Simulation summary

With rev-vdW-DF2//r2SCAN+rVV10, we obtain for MoOCl4 adsorbed on α-cristobalite SiO2(101) with 2.4 OSiMe3 and 2.4 OH per nm² (coverage 0.61 per nm², intact) (remark: not checked against measurements; one of several forms of this termination) an adsorption energy (negative if bound) of -0.48 eV.
With rev-vdW-DF2, we obtain for HfF4 adsorbed on bare Co(0001) (coverage 1.19 per nm², intact) (remark: the same calculation in r2SCAN+rVV10 missed its lab check) an adsorption energy (negative if bound) of -0.59 eV.
With r2SCAN+rVV10, we obtain for SiH3(NEt2) adsorbed on bare CoSi2(111), ending in a Si-Co-Si trilayer (molecular adsorption, coverage 0.91 nm⁻²) (remark: not checked against measurements; at best metastable, as a reacted form is lower in r2SCAN+rVV10) an adsorption energy (negative if bound) of -1.08 eV.
Calculations on Hf(OMe)4 adsorbed on W(110), with half a layer of O in threefold hollows (2×1) (molecular adsorption, coverage 0.88 nm⁻²) with rev-vdW-DF2 (remark: not checked against measurements; counts from the monomer, though the vapour can be largely dimers) yield an adsorption energy (negative if bound) of -2.13 eV.
Calculations on TiCl4 adsorbed on AlN(0001), with NH2 on three in four of the top Al atoms and NH3 on the rest (coverage 1.00 per nm², intact) with RPA@PBEsol//r2SCAN+rVV10 (remark: not checked against measurements; the slab has an unscreened polarization field) yield an adsorption energy (negative if bound) of -0.28 eV.
Calculations on Zr(OiPr)4 adsorbed on bare Cu(111) (molecular adsorption, coverage 0.67 nm⁻²) with r2SCAN+rVV10 (remark: this method missed its lab check; counts from the monomer, though the vapour can be largely dimers) yield an adsorption energy (negative if bound) of -2.00 eV.
Calculations on SiPh(OMe)3 adsorbed on amorphous Si2N2O with 1.7 NH2, 3.4 OH and 3.4 NH per nm² (molecular adsorption, coverage 0.85 nm⁻²) with RPBE-D3//r2SCAN+rVV10 (remark: not checked against measurements; one small patch, and a learned potential made the glass; the surface is metastable, as it has a lower form) yield an adsorption energy (negative if bound) of -1.00 eV.
Calculations on the SiCl₃F adsorbate on a Mo/Si-terminated (110) slab of tetragonal MoSi₂ with optB88-vdW//rev-vdW-DF2 (remark: the same calculation in rev-vdW-DF2 missed its lab check) yield an adsorption energy (negative if bound) of -1.81 eV and a formation energy (against HF(g), SiH4(g), HCl(g) and H2(g)) of -5.58 eV.